First-principles data

* amorphous In-Ga-Zn oxide (In:Ga:Zn = 3:2:1), O atom (bonded to 2 In and 1 Ga; 2.70 Å from the defect) at interstitial H (charge -1; as a hydroxyl; nearest metals In at 2.5 Å, In at 2.6 Å, Ga at 2.6 Å, In at 2.6 Å and In at 2.8 Å): LAK on r2SCAN geometries (remark: such values missed their lab check; a learned potential made the glass; it may ionize in a larger cell; metals trap two of the electrons, and in HSE06 such forms are almost never as stable as charge +1) quadrupole coupling C_Q of ¹⁷O 3.22 MHz
* non-crystalline In–Ga–Zn oxide with [In]:[Ga]:[Zn] = 2:1:2, O atom (bonded to 3 In and 1 Ga at 2.10 to 2.37 Å), quenched, defect-free, sample ID 7: r2SCAN (remark: such values missed their lab check; a learned potential made the glass) quadrupole coupling C_Q of ¹⁷O -1.72 MHz, field-gradient asymmetry η 0.58
* non-crystalline In–Ga–Zn oxide with [In]:[Ga]:[Zn] = 2:3:1, O atom (bonded to 2 In and 1 Ga; to 1 In, 1 Ga and 1 Zn without the defect; 2.42 Å from the defect) at an O vacancy (charge +2; the missing O was bonded to 3 In; nearest metals In at 2.2 Å, In at 2.4 Å, In at 2.7 Å, Ga at 2.8 Å and Zn at 3.3 Å): LAK on r2SCAN geometries (remark: such values missed their lab check; a learned potential made the glass) quadrupole coupling C_Q of ¹⁷O 5.85 MHz
* amorphous In-Zn oxide (In:Zn = 1:5), O atom (bonded to 4 Zn; 3.88 Å from the defect) at interstitial H (charge -1; as a hydroxyl; nearest metals Zn at 2.4 Å, Zn at 2.6 Å, Zn at 2.7 Å, Zn at 2.9 Å and Zn at 3.0 Å): LAK on r2SCAN geometries (remark: such values missed their lab check; a learned potential made the glass; it may ionize in a larger cell; metals trap two of the electrons, and in HSE06 such forms are almost never as stable as charge +1) quadrupole coupling C_Q of ¹⁷O -1.85 MHz
* amorphous In-Ga oxide (In:Ga = 1:5), O atom (bonded to 1 In and 2 Ga; 3.23 Å from the defect) at an O vacancy holding two H (charge 0; as two H on metals; the missing O was bonded to 3 Ga; nearest metals Ga at 1.9 Å, Ga at 1.9 Å, Ga at 2.1 Å, Ga at 3.1 Å and Ga at 3.6 Å): HSE06 on r2SCAN geometries (remark: such values missed their lab check; a learned potential made the glass) quadrupole coupling C_Q of ¹⁷O 5.21 MHz
* InGaZnO4 in the amorphous state, O atom (neighbours Zn at 1.98 Å (which has 5 O), Zn at 1.99 Å (5 O), In at 2.09 Å (6 O), In at 2.40 Å (5 O); 2.6 Å from the defect) at an O vacancy holding one H (charge -1; as H on metal; the missing O was bonded to 1 In and 2 Ga; nearest metals Ga at 1.7 Å, Ga at 1.8 Å, In at 2.4 Å, Zn at 2.8 Å and Zn at 3.2 Å): r2SCAN (remark: such values missed their lab check; a learned potential made the glass; metals trap two of the electrons, and in HSE06 such forms are almost never as stable as charge +1) quadrupole coupling C_Q of ¹⁷O 2.29 MHz, field-gradient asymmetry η 0.78
* non-crystalline In–Ga–Zn oxide with [In]:[Ga]:[Zn] = 1:2:1, O atom (bonded to 1 In and 2 Ga; 3.27 Å from the defect) at an O vacancy with one H 3.9 Å away (charge -1; as H on metal; the missing O was bonded to 2 Ga and 1 Zn; the metals nearest to the vacant site are Ga at 1.3 Å, Ga at 2.1 Å, In at 2.1 Å, Ga at 3.3 Å and Ga at 3.4 Å): r2SCAN (remark: such values missed their lab check; a learned potential made the glass; metals trap two of the electrons, and in HSE06 such forms are almost never as stable as charge +1) quadrupole coupling C_Q of ¹⁷O 6.29 MHz, field-gradient asymmetry η 0.43
* amorphous ternary oxide containing gallium and zinc in a mole ratio of 5 to 1, O atom (bonded to 2 Ga and 1 Zn; 3.23 Å from the defect) at an O vacancy (charge +2; the missing O was bonded to 3 Ga; nearest metals Ga at 1.7 Å, Ga at 2.4 Å, Ga at 2.7 Å, Ga at 2.9 Å and Ga at 3.2 Å): LAK on r2SCAN geometries (remark: such values missed their lab check; a learned potential made the glass) quadrupole coupling C_Q of ¹⁷O 4.90 MHz